DFT results

r²SCAN predicts that SnPbPt6 (space group Fm-3m, no. 225) has a B0 of 207 GPa.
r²SCAN predicts that Nb4Zr4Ba4Rb3CsO24 (space group P-43m, no. 215) has a B0 of 149 GPa.
r2SCAN+rVV10 predicts that RaCd2As2 (space group P-3m1) has a B0 of 51 GPa.
r²SCAN gives Nb14InLi13O28 (space group P-3, no. 147) a B0 of 158 GPa.
r2SCAN+D4 gives AuPt2Bi2Te4 (space group P-3m1, no. 164) a B0 of 60 GPa.
PBEsol predicts that Al6Ti3Ge (space group Cmmm, no. 65) has a B0 of 111 GPa.
r²SCAN gives SnIr2Te (space group Pmmn, no. 59) a B0 of 166 GPa.
r2SCAN+rVV10 gives LiMoO6As (space group Pna2_1, no. 33) a B0 of 79 GPa.
r²SCAN gives Ti9C6Bi2 (space group P-31m) a B0 of 136 GPa.
r²SCAN predicts that L11 AgPt (space group R-3m, no. 166) has a B0 of 182 GPa.
r²SCAN gives Ruddlesden–Popper Ti2Sr3O7 a B0 of 154 GPa.
r2SCAN+rVV10 predicts that Ca2Cd2As2S (space group R-3m) has a B0 of 59 GPa.
r²SCAN gives AlBeZnPN4 (space group I-4, no. 82) a B0 of 214 GPa.
r²SCAN predicts that BaPd2Si2 (space group P4/mmm) has a B0 of 88 GPa.
r²SCAN predicts that Co2ZrGe (space group Fm-3m) has a B0 of 179 GPa.
r2SCAN+D4 predicts that CuC2NH2Br (space group P-1, no. 2) has a B0 of 18 GPa.
r²SCAN gives AlCo2Ge (space group Fm-3m, no. 225) a B0 of 197 GPa.
r2SCAN+rVV10 predicts that TaCsS3 (space group P2_1, no. 4) has a B0 of 19 GPa.
r²SCAN gives Pt2Ta (space group Cmcm, no. 63) a B0 of 265 GPa.
r2SCAN+rVV10 gives In7GdSe20 (space group P1, no. 1) a B0 of 18 GPa.
r²SCAN gives Pt3Li2As (space group R-3m, no. 166) a B0 of 134 GPa.
r²SCAN gives Zn2PN3 (space group Cmc2_1, no. 36) a B0 of 195 GPa.
r²SCAN predicts that Ta2LaNaO7 (space group P4_122, no. 91) has a B0 of 161 GPa.
PBEsol predicts that Hg2Ta3Zr2C4 (space group P-3m1, no. 164) has a B0 of 189 GPa.
r2SCAN+rVV10 predicts that LiGdHg7Zn7Se8S8 (space group Cm) has a B0 of 57 GPa.
r²SCAN predicts that Sn2Zr2Y3Sb (space group I4/mmm, no. 139) has a B0 of 71 GPa.
r²SCAN predicts that Zr4Hf4ThCsN10 (space group P-3m1, no. 164) has a B0 of 195 GPa.
r2SCAN+rVV10 predicts that Bi4Y2O8Te (space group Cmmm, no. 65) has a B0 of 56 GPa.
r²SCAN predicts that TiInLaO5 (space group Pnma, no. 62) has a B0 of 123 GPa.
r²SCAN predicts that PdThTb (space group P4_2/mcm, no. 132) has a B0 of 75 GPa.
r2SCAN+rVV10 predicts that In3BiTe2 (space group I4/mmm, no. 139) has a B0 of 49 GPa.
r2SCAN+rVV10 gives In4CdAs4Se (space group R3m, no. 160) a B0 of 59 GPa.